First-principles data

* chalcopyrite CuAlS2: PET-OMAD-S (machine-learned potential) shear modulus (Hill average) 32.93 GPa, Young's modulus (Hill average) 87.77 GPa, elastic constant C11 113.2 GPa, elastic constant C12 73.29 GPa, elastic constant C13 74.69 GPa, elastic constant C33 114.9 GPa
* WSnPt2S8 (space group C2/m, monoclinic): r2SCAN meta-GGA density of states within about 0.4 eV of the Fermi level 0.337 states/eV per atom
* Sc4PdAu2Ga (space group R-3m): HSE12s theoretical band gap 0.00 eV
* CdZn7Se8 (space group P3m1, trigonal): HSE06 hybrid DFT energy of formation -0.84 eV per atom